DFT results

[PBE] spinel tin(IV) nitride: a = 9.136 angstrom [lab value: a = 9.037 Å (γ, spinel)]
[PBEsol] tetragonal ordered Hf0.5Zr0.5O2 (space group I-4m2): εs = 14.0 [lab value: Hf0.5Zr0.5O2 (alloy, Pca21): static permittivity = 33.66 (at 100 kHz, 12 nm ALD ferroelectric film between TiN electrodes, annealed at 500 °C, from butterfly-shaped voltage sweep, capacitance-voltage)]
[PBE] triclinic InGaS3 (space group P1), lead on the indium site (PbIn) (4-fold site), substituted fraction x = 1/6: a = 3.817 angstrom, lattice parameter b = 7.467 angstrom, lattice constant c = 8.244 angstrom, average nearest-neighbor distance at the 4-coordinate dopant site = 2.663 angstrom, volume change per atom = 1.292 %
[r²SCAN+rVV10] rhombohedral Ca2TiSnO6 (space group R3) (remark: doubtful): conduction-band effective mass = 1.29 m_0
[PBE] alpha-gallia, indium on the gallium site (InGa), substituted fraction x = 1/16: substitution energy E_sub = 0.99 eV
[r²SCAN] Cd3SSe2 (space group Cm), As substituting for S (site 1 of 2), 1 in 6: computed largest eigenvalue gap in the neighborhood of the Fermi level = 0.587 eV, computed occupied-unoccupied gap = 0.107 eV
[HSE06] SnBiSbTe4, atomically thin sheet: valence band maximum below the vacuum level = 5.06 eV
[PBEsol] tetragonal MoFeAl (space group I4mm), (100) slab, 7.1 Å thick layer (remark: doubtful): average nearest-neighbor distance = 2.427 angstrom, film thickness (nucleus to nucleus) = 5.748 angstrom, minimum atomic pair distance r_min = 2.338 angstrom
[HSE06@PBE] orthorhombic SrCaSi (space group Pnma), neutral calcium-on-strontium antisite defect (CaSr), periodic cell with 24 atoms: computed largest eigenvalue gap in the neighborhood of the Fermi level = 0.902 eV, computed occupied-unoccupied gap = 0.902 eV
[r²SCAN] wurtzite lithium chloride, (11-20) slab, 13.7 Å thick layer: valence band maximum below the vacuum level = 7.94 eV
[rev-vdW-DF2] cubic Ag3Pt (space group Pm-3m): enthalpy of formation = 0.02 eV atom⁻¹
[r²SCAN] ZrTiFe2H2 (space group Amm2), (010) surface, 9.0 Å film (remark: doubtful): net magnetic moment μ = 0.33 Bohr magnetons per atom
[PBEsol] MgGeAs2 (space group Pna21), (010) surface, 8.4 Å film: surface formation energy = 0.53 J/m2
[r²SCAN] AlN, neutral N vacancy in a sheet, 32-atom cell: total spin moment per cell = 1 μB, largest single-site spin moment (m_max) = 0.011 μB
[PBE] MoW5CoIr (space group Pmm2): ρ = 17.12 g/cm^3, average nearest-neighbor distance = 2.540 angstrom, a = 4.982 angstrom, lattice parameter b = 4.983 angstrom, lattice constant c = 4.947 angstrom, average distance from Mo to its 14 nearest neighbors = 2.890 angstrom
[PBEsol+D3(BJ)] zinc-blende boron phosphide (space group F-43m), (110) slab, 6.4 Å thick layer: valence band maximum below the vacuum level = 5.70 eV